Simulation summary

Calculations on K2TiNbO6 in Fm-3m, #225 with DFT-PBEsol yield a Poisson's ratio (Voigt–Reuss–Hill average) of 0.249, a vL (polycrystal) of 8.549 km/s, a polycrystalline shear wave velocity of 4.945 km/s and a θD from elastic constants of 707.0 K.